When outward diffusion of P at the Ni-terminated δ-Ni2Si(100) surface (axes b < a < c, 1.9 P atoms/nm², from its most stable site up to 2.15 Å deep to that on the surface) is calculated with rev-vdW-DF2 (remark: not checked against measurements; a host atom moved far off its site; the highest saddle may be that of a move along the surface; the saddle leads to a state with a displaced host atom; not the effective barrier, as the route passes a lower minimum that would trap the atom), the energy of the saddle point relative to the starting site (without zero-point energy) is 0.48 eV.
We ran BEEF-vdW on rescaled rev-vdW-DF2 geometries on the inward S diffusion step at the NiSi(111) surface terminated by Ni and Si (in the b < a < c setting, S surface density 1.3 atoms/nm², from the most stable site in the top 2.15 Å to the most stable site 2.15 to 4.3 Å below the surface) (remark: not checked against measurements; a whole plane shifted sideways, so it may depend on the slab's size; metastable, as a structure with a displaced host atom lies over 1 eV lower; the saddle leads to a state with a displaced host atom; not the effective barrier, as the route passes a lower minimum that would trap the atom) and found that its energy of the saddle point relative to the starting site (without zero-point energy) is 0.00 eV.
We ran rev-vdW-DF2 on out-diffusion of F at the ε-TaN(101̄1) surface terminated by N (fluorine overlayer of 4.8 atoms/nm² (4 per cell), most loosely bound atom migrating from its most stable interstitial site in the top 2.15 Å to its most stable adsorption site, others left adsorbed) (remark: not checked against measurements; metastable, as a structure with a displaced host atom lies lower; the saddle leads to a state with a displaced host atom; not the effective barrier, as the route passes a lower minimum that would trap the atom) and found that its energy of the saddle point relative to the starting site (without zero-point energy) is 0.77 eV.
When outward diffusion of H at the Co/Si-terminated CoSi(100) surface (1.3 H atoms/nm², from its most stable site 2.15 to 4.3 Å deep to that up to 2.15 Å deep) is calculated with RPBE on rescaled rev-vdW-DF2 geometries (remark: not checked against measurements; not the effective barrier, as the route passes a lower minimum that would trap the atom), the energy of the saddle point relative to the starting site (without zero-point energy) is 0.32 eV.
When the inward P diffusion step at the Al₃Sc(111) surface terminated by Al and Sc (1.1 × 10¹⁴ P atoms/cm², migration from the most favorable site no deeper than 2.15 Å to the most favorable one 2.15–4.3 Å deep) is calculated with rev-vdW-DF2 (remark: not checked against measurements; a host atom moved far off its site; metastable, as a structure with a displaced host atom lies over 1 eV lower; the saddle leads to a state with a displaced host atom; not the effective barrier, as the route passes a lower minimum that would trap the atom), the energy of the saddle point relative to the starting site (without zero-point energy) is 1.10 eV.
When inward diffusion of B at the Si-terminated tetragonal WSi2(112) surface (1.2 B atoms/nm², from its most stable site on the surface to that up to 2.15 Å deep) is calculated with RPBE on rescaled rev-vdW-DF2 geometries (remark: not checked against measurements; metastable, as a structure with a displaced host atom lies lower; not the effective barrier, as the route passes a lower minimum that would trap the atom), the energy of the saddle point relative to the starting site (without zero-point energy) is 0.18 eV.
We ran BEEF-vdW on rescaled rev-vdW-DF2 geometries on out-diffusion of oxygen at the (111) face of iridium (weakest-bound of 3 O adatoms per supercell (5.2 atoms/nm²), from its preferred site 2.15 to 4.3 Å below the surface to its preferred subsurface site in the top 2.15 Å, others still adsorbed) (remark: not checked against measurements; not the effective barrier, as the route passes a lower minimum that would trap the atom) and found that its energy of the saddle point relative to the starting site (without zero-point energy) is 1.74 eV.